1. CdO (P63/mmc), (10-10) surface, 10.0 Å film: DFT (PBEsol) E$_{surf}$ 0.80 J/m² [expt.: CdO (Fm-3m): mean surface energy = 0.5 J/m² (rough surface enthalpy from heat of dissolution of powder, heat of solution calorimetry)]
2. SrReF$_{6}$ (Fm$\bar{3}$m), (001) slab, thickness t = 13.0 Å: DFT (LDA) (remark: doubtful: it includes the strain energy of another functional's geometry) E$_{surf}$ 0.38 J/m²
3. TiAuAl (P63/mmc), (11-20) surface, 8.8 Å film: HSE12s (remark: doubtful: it includes the strain energy of another functional's geometry) E$_{surf}$ 1.82 J/m²
4. Li$_{2}$HgHF$_{6}$ (C2/m), (100) slab, thickness t = 8.4 Å: hybrid DFT (HSE06) (remark: doubtful: it includes the strain energy of another functional's geometry) E$_{surf}$ 0.14 J/m²
5. Ta$_{2}$W$_{5}$ (R$\bar{3}$m), (0001) slab, thickness t = 19.3 Å: EAM (force field) E$_{surf}$ 3.10 J/m²
6. Co$_{2}$Pt$_{2}$NiAl (P4mm), (110) slab, thickness t = 3.8 Å: DFT (LDA) (remark: doubtful: it includes the strain energy of another functional's geometry) E$_{surf}$ 2.79 J/m²
7. potassium azide (KN$_{3}$) (R$\bar{3}$m), (11$\bar{2}$0) slab, thickness t = 6.2 Å: hybrid DFT (HSE06) E$_{surf}$ 0.17 J/m²
8. TiV$_{2}$ (P6$_{3}$/mmc), (10$\bar{1}$0) slab, thickness t = 4.3 Å: DFT (LDA) (remark: doubtful: it includes the strain energy of another functional's geometry) E$_{surf}$ 2.42 J/m²
9. UBN (Cmcm), (100) slab, thickness t = 5.3 Å: hybrid DFT (HSE06) (remark: doubtful: it includes the strain energy of another functional's geometry) E$_{surf}$ 2.61 J/m²
10. aluminum arsenate (AlAsO$_{4}$) (Cmmm), (100) slab, thickness t = 15.0 Å: vdW-DF3-opt1 E$_{surf}$ 2.31 J/m²
11. Ag$_{2}$Zn$_{3}$Ga$_{2}$ (C2/m), (100) slab, thickness t = 4.3 Å: DFT (r2SCAN) E$_{surf}$ 0.90 J/m²
12. TiVN (P21/c), (001) surface, 8.6 Å film: DFT (PBEsol) E$_{surf}$ 3.01 J/m²